Simulation summary

At the PW91 level, ordered GaP0.5As0.5 (P-4m2) ((100) biaxial strain, ε = +1%) shows an effective mass of electrons of 0.04 mₑ.

At the PBE level, Cd3AlGaSnO8 (Cm) shows an effective mass of electrons of 0.18 mₑ.

At the LDA level, Pb2TiSnO6 (I4mm) ((001)-plane biaxial strain: +1.6%, cell clamped out of plane) shows an effective mass of electrons of 0.32 mₑ.

According to r²SCAN, YAlO3 (Imma) has an effective mass of electrons of 0.78 mₑ.

At the mBJ level, Ga3AlIn2N6 (P31m) (ε_[1-100] = -1.5%, uniaxial) shows an effective mass of electrons of 0.22 mₑ.

At the rev-vdW-DF2 level, ordered W0.75Mo0.25Se2 (P-6m2) shows an effective mass of electrons of 0.54 mₑ.

At the PBEsol level, tetragonal perovskite PbTiO3 ((001) biaxial strain, ε = -1%) (remark: doubtful) shows an effective mass of electrons of 0.84 mₑ.

At the LDA level, ZrCl4 (P2/c) (ε_[100] = -3%, uniaxial) (remark: doubtful) shows an effective mass of electrons of 3.10 mₑ.